Within PBEsol ΔSCF on r²SCAN+rVV10 geometries, a surface Hf atom (bonded to 6 O, and to F of the adsorbate; 1.1 Å below the adsorbate-free surface's top heavy atom; one of 3 alike) beside reacted TaF5 (split into F4Ta (on Hf and O) and F (on Hf)) on clean (-111) face of HfO$_2$ in the monoclinic phase (θ = 0.76 nm⁻²) (remark: its lab check passed, but had no case like this; its calibration, in a metal, may not carry over; other products may be lower; less sure for a transition metal in a compound) is found to have a core-level Hf 4f7/2 binding energy (from the vacuum level of the adsorbate-free surface, calibrated to one measured line) of 21.29 eV.